Computed values

When substitutional Cd on the Al site (site 3 of 3) in Ag3Al2InSe6 in I-4 (1 in 4) is calculated with DFT-r2SCAN, the computed widest gap near the Fermi level is 1.091 eV and the computed gap between filled and empty levels is 0.000 eV.

We ran TASK on Se substituting for P (site 3 of 3) in Ga8P3As5 in Cm (1 in 6) and found that its computed widest gap near the Fermi level is 1.615 eV and its computed gap between filled and empty levels is 0.000 eV.

We ran DFT (LDA) on substitutional As on the O site (next to 1 Sn) in K2NiF4-type barium orthostannate (1 in 20) and found that its computed widest gap near the Fermi level is 1.391 eV and its computed gap between filled and empty levels is 0.000 eV.

We ran DFT-r2SCAN on Y substituting for Sc in Sc2Mn2O7 in Fd-3m (1 in 8) and found that its computed widest gap near the Fermi level is 2.025 eV and its computed gap between filled and empty levels is 2.025 eV.

When substitutional Hg on the Ag site (3-fold site) in Ag3Ca2O6Ru in C2/m (1 in 9) is calculated with GAM (remark: not the ground state), the computed widest gap near the Fermi level is 0.277 eV and the computed gap between filled and empty levels is 0.000 eV.

When substitutional vanadium on the Zn site (site 2 of 2) in Cd2Te3Zn in P1 (1 in 4) is calculated with DFT (LDA) (remark: doubtful: the moment doesn't fit the electron count, so bands are partly filled on this k-mesh), the computed widest gap near the Fermi level is 0.202 eV and the computed gap between filled and empty levels is 0.000 eV.

When HfGeO4 in C2/c is calculated with DFT-HSE06, the computed widest gap near the Fermi level is 6.179 eV and the computed gap between filled and empty levels is 6.179 eV.

When substitutional Nb on the Zr site in C2SiZr in P3m1 (1 in 9) is calculated with DFT (LDA), the computed widest gap near the Fermi level is 0.703 eV and the computed gap between filled and empty levels is 0.000 eV.

We ran DFT-PBEsol on Br2Cl4K2Mn in I4/mmm and found that its computed widest gap near the Fermi level is 0.711 eV and its computed gap between filled and empty levels is 0.711 eV.

When substitutional Zr on the Mg site (site 1 of 2) in magnesium orthosilicate in P-3m1 (1 in 8) is calculated with DFT-HSE06 (remark: doubtful: the moment doesn't fit the electron count, so bands are partly filled on this k-mesh), the computed widest gap near the Fermi level is 4.790 eV, the computed gap between filled and empty levels is 0.000 eV, the net spin moment of the cell is 1.5 μB and the largest spin moment on one atom is 1.117 μB. In the lab, undoped Mg2SiO4 (forsterite, olivine, Pnma) shows a band gap of 8.8 eV (approximate).

When substitutional Bi on the Si site in GaLiO6Si2 clinopyroxene in C2/c (1 in 8) is calculated with PBEsol+D3(BJ), the computed widest gap near the Fermi level is 2.648 eV and the computed gap between filled and empty levels is 0.308 eV.

When Se substituting for Br (site 1 of 3) in K2CuBr3 in Pnma (1 in 24) is calculated with CAM-B3LYP (remark: doubtful), the computed widest gap near the Fermi level is 4.510 eV and the computed gap between filled and empty levels is 4.510 eV.

We ran DFT-HSE06 on substitutional Zr on the Y site (site 1 of 4) in InN8ScY6 in P2/m (1 in 12) and found that its computed widest gap near the Fermi level is 1.300 eV and its computed gap between filled and empty levels is 0.000 eV.

We ran DFT-PBEsol on Cr substituting for Mg in akimotoite (MgSiO3) in R-3 (1 in 8) and found that its computed widest gap near the Fermi level is 2.670 eV and its computed gap between filled and empty levels is 0.000 eV. Experiment gives undoped MgSiO3 (enstatite, Pbca) a band gap of 8.8 eV (300 K, normal-incidence specular reflectance).

We ran DFT-HSE06 on a neutral Ge-on-Sn antisite (site 1 of 6) in Sn3Ge4 in Cm (42-atom cell) and found that its computed widest gap near the Fermi level is 0.213 eV and its computed gap between filled and empty levels is 0.213 eV.

We ran PBE0 on the neutral O vacancy (site 1 of 3) in AgInO8Se2 in C2/m (36-atom cell) and found that its computed widest gap near the Fermi level is 3.898 eV and its computed gap between filled and empty levels is 3.898 eV.